{"formula": "amorphous Al2O3 with 7.2 OH per nm²", "case": "gain peak (mostly the Si-O stretch of O bonded to Al and Si) in the infrared difference spectrum (after less before, reacting groups only, field normal to the surface, 20 cm-1 line width) of the step O-H* + SiMe3(NMe2) → O-SiMe3* + HNMe2, 1.1 nm² cell", "xc": "r2SCAN+rVV10", "remark": "not checked against measurements; one small patch, and a learned potential made the glass; the product may have lower forms", "infrared intensity gained (per cell, as that of one line of the same height) [km/mol]": 160}
{"formula": "aqueous cleavage of the Si-O bond of SiF3-OPO(OH)2 (a cluster model of phosphosilicate glass) by HF with H3O⁺", "case": "extra explicit H2O: 3, etchant: 1 mol/L, preassociated, mechanism: associative", "xc": "ωB97M-V/SMD//B3LYP-D4", "remark": "this method missed its lab check", "Gibbs energy of the product complex relative to the separated reactants (25 °C) [kJ/mol]": -17.3}
{"formula": "clean (100) surface of TiN", "case": "F atom (in F5Mo; bonded to Mo, and to Ti of the surface; one of 4 alike) of the adsorbed product of the step MoF6 → MoF5* + F*, surface concentration Γ = 0.86 nm⁻²", "xc": "PBEsol ΔSCF on r2SCAN+rVV10 geometries", "remark": "its lab check passed, but had no case like this; the program warned about the relaxation's electronic state; may be in another magnetic state; the product may have lower forms", "core-level F 1s binding energy (from the Fermi level, calibrated to one measured line) [eV]": 684.50}
{"formula": "HN(CH3)2 on Cu(111)", "xc": "RPBE//rev-vdW-DF2", "remark": "the same calculation in rev-vdW-DF2 missed its lab check", "adsorption energy (negative if bound) [eV]": -0.06, "formation energy (against CH4(g), NH3(g) and H2(g)) [eV]": 2.13}
{"formula": "InAs (F-43m) with O on 1.56% of the As sites (2.8×10²⁰ cm⁻³)", "case": "periodic array of neutral dopants, at the undoped r2SCAN+rVV10 lattice, no spin-orbit coupling", "xc": "LAK on r2SCAN geometries", "remark": "not checked against measurements; its carriers are neither clearly free nor bound; the conduction band edge is ill-defined", "shift on doping of the lowest level into which the conduction band edge splits [eV]": -0.442, "spectral weight of the lowest level into which the conduction band edge splits [%]": 57, "shift on doping of the second-lowest level into which the conduction band edge splits [eV]": 0.431, "spectral weight of the second-lowest level into which the conduction band edge splits [%]": 40}
{"formula": "a-HfO2/1L-MoS2 heterostructure", "case": "O atom (bonded to 2 Hf at 1.89 to 2.07 Å with an angle of 144°; 0.0 Å from the defect's centre; 2.0 Å into the amorphous HfO2 from the interface) at an O dangling bond (backed by one Hf) (charge -1; 2.0 Å into the amorphous HfO2 from the interface) in a stack", "xc": "HSE06 on HSE06+D3(BJ) geometries", "remark": "one small model of the interface", "intrinsic-atomic-orbital (IAO) charge of O (ground state) [e]": -0.73}
{"formula": "gaseous AuCl2⁺", "case": "triplet, cation of: gold dichloride", "xc": "PBE0-D3(BJ)//ωB97X-D3(BJ)", "remark": "the singlet is spin-contaminated, so the true gap is probably about twice this; a ground state's spin is unsure", "electronic energy of the singlet relative to the triplet [eV]": 0.14}
{"formula": "the gas-phase reaction WCl2 → WCl + Cl", "xc": "r2SCAN-D4//PBE0-D3(BJ)", "remark": "a ground state's spin is unsure", "bond dissociation enthalpy at 298 K [kJ/mol]": 440.4}
{"formula": "a-InGaZnO (In:Ga:Zn = 1:1:2)", "case": "Zn atom (bonded to 4 O; to 3 O without the defect; 3.86 Å from the defect) at an O vacancy holding two H (charge 0; as two H on metals; the missing O was bonded to 1 In, 1 Ga and 2 Zn; nearest metals In at 1.9 Å, Zn at 2.4 Å, Zn at 2.4 Å, Ga at 2.7 Å and Zn at 3.4 Å)", "xc": "r²SCAN", "remark": "such values missed their lab check; a learned potential made the glass; includes a lasting rearrangement of the glass", "quadrupole coupling C_Q of ⁶⁷Zn [MHz]": 20.9, "field-gradient asymmetry η": 0.32}
{"formula": "reaction C2H5Br(g) + e⁻ → CH3CHBr⁻(g) + H(g)", "case": "parent molecule: bromoethane", "xc": "B2GP-PLYP-D3(BJ)//ωB97X-D3(BJ)", "remark": "not checked against measurements", "thermochemical threshold energy at 0 K [eV]": 3.45}
{"formula": "isolated neutral F–Te atom pair", "case": "lowest electronic state found, unrestricted calculation", "xc": "scalar-relativistic r2SCAN", "expectation value of S² (0.2 Å apart)": 0.75, "expectation value of S² (0.25 Å apart)": 0.75, "expectation value of S² (0.3 Å apart)": 0.75, "expectation value of S² (0.35 Å apart)": 0.76, "expectation value of S² (0.4 Å apart)": 0.76, "expectation value of S² (0.45 Å apart)": 0.76}
{"formula": "AlCl3/Ir(111), clean surface", "case": "undissociated, 0.98 molecules/nm²", "xc": "rev-vdW-DF2", "remark": "the same calculation in r2SCAN+rVV10 missed its lab check", "adsorption energy (against half a free Al2Cl6 molecule) [eV]": -1.32}